1. NbPdSi [P-62m], (10-10) surface, 9.2 Å film: DFT (r2SCAN) specific surface energy 2.1 J/m2
2. Y6AsSe5(010) [C2/m, #12], 12.1 Å film: DFT (r2SCAN) specific surface energy 0.9 J/m2
3. MgCdZnSe3(010) [Imm2, #44], 8.3 Å film: hybrid DFT (HSE06) specific surface energy 0.4 J/m2
4. RbBS2(10-11) [R-3c, #167], 11.2 Å film: hybrid DFT (HSE06) specific surface energy 0.1 J/m2
5. alpha-ZrSi(110) [Pnma, #62], 5.0 Å film: DFT (LDA) (remark: doubtful: it includes the strain energy of another functional's geometry) specific surface energy 2.2 J/m2
6. BaCa2Mg [P4mm], (110) surface, 8.7 Å film: PET-OMat-S (machine-learned potential) specific surface energy 0.3 J/m2
7. HgZn2S2Se(11-20) [P3m1, #156], 6.0 Å film: hybrid DFT (HSE06) specific surface energy 0.3 J/m2
8. Sc2IrCoGa4 [Amm2], (010) surface, 10.2 Å film: hybrid DFT (HSE06) (remark: doubtful: it includes the strain energy of another functional's geometry) specific surface energy 1.8 J/m2
9. SrZnOTe(100) [Cmc21, #36], 4.2 Å film: hybrid DFT (HSE06) specific surface energy 0.5 J/m2
10. Hf2Zr3C2N3 [I4/mmm], (110) surface, 9.2 Å film: DFT (r2SCAN) specific surface energy 1.6 J/m2
11. Nb2MnSi2(100) [P4/mbm, #127], 12.6 Å film: hybrid DFT (HSE06) (remark: not the ground state; doubtful: it includes the strain energy of another functional's geometry) specific surface energy 2.7 J/m2
12. In2Ga2BAs5(11-20) [R3m, #160], 4.0 Å film: DFT (PBEsol) specific surface energy 0.4 J/m2
13. CoCu3Al5(100) [I-4m2, #119], 8.0 Å film: PET-OMat-S (machine-learned potential) specific surface energy 0.6 J/m2
14. InAu2SnBi(010) [C2/m, #12], 8.9 Å film: hybrid DFT (HSE06) (remark: doubtful: it includes the strain energy of another functional's geometry) specific surface energy 0.5 J/m2
15. Ti3VCN3 [R3m], (11-20) surface, 5.9 Å film: r2SCAN+D3(BJ) (remark: doubtful: it includes the strain energy of another functional's geometry) specific surface energy 3.5 J/m2
16. Cs2CdAsH(100) [P21/m, #11], 7.2 Å film: DFT (r2SCAN) specific surface energy 0.1 J/m2
17. ScV2(100) [I4/mmm, #139], 7.9 Å film: PET-MAD-S 1.6 (machine-learned potential) specific surface energy 2.1 J/m2
18. Ti5NbCo4(110) [P4/mmm, #123], 6.3 Å film: PET-OMat-S (machine-learned potential) specific surface energy 1.8 J/m2
19. RbHgF2Br(110) [P21/m, #11], 11.7 Å film: PET-MAD-S 1.6 (machine-learned potential) specific surface energy 0.1 J/m2
20. HgZn3S3Se(11-20) [R3m, #160], 9.8 Å film: PET-MAD-S 1.6+D3(BJ) (machine-learned potential) specific surface energy 0.5 J/m2
21. ordered Hf0.5Ti0.5N(11-20) [R-3m, #166], 7.7 Å film: hybrid DFT (HSE06) (remark: doubtful: it includes the strain energy of another functional's geometry) specific surface energy 2.9 J/m2
22. Ge2C(110) [I41/amd, #141], 11.0 Å film: HISS (remark: doubtful: it includes the strain energy of another functional's geometry) specific surface energy 1.7 J/m2
23. Ca2C2At(010) [C2/c, #15], 8.5 Å film: SG4 (remark: doubtful: it includes the strain energy of another functional's geometry) specific surface energy 0.7 J/m2
24. FePt4Ni3(100) [I4/mmm, #139], 9.5 Å film: PET-OMat-S (machine-learned potential) specific surface energy 2.1 J/m2